Calculated properties

Within PBEsol, elpasolite GaKCs2F6 is found to have a bulk modulus of 39 GPa.
MgPdGa [P21/c] was studied in PBEsol, where its bulk modulus equals 84 GPa.
Within PET-OMat-S (machine-learned potential), CrAg4 [P-1] is found to have a bulk modulus of 79 GPa.
Within PBEsol, triclinic Rb2Sb2TeSe3 [P1, No. 1] is found to have a bulk modulus of 12 GPa.